DFT results

When tetrakis(dimethylamido)hafnium adsorbed on a full inhibitor layer of HCOOH (bound by HCOOH + NH2* → CHO2* + NH3; 4.3 per nm²) on amorphous Si3N4 with surface densities of 4.3 NH2 and 4.3 NH per nm² (in-plane cell area 1.16 nm²) is calculated with r2SCAN+rVV10 (remark: one patch of a glass that a learned potential made; the slab has a lower form), the closest approach of the molecule's Hf to any inhibitor O atom is 2.42 Å, the z(Hf, precursor) − z(top heavy atom, undisturbed layer) is 1.8 Å and the net Bader charge on the adsorbed molecule is 0.02 e.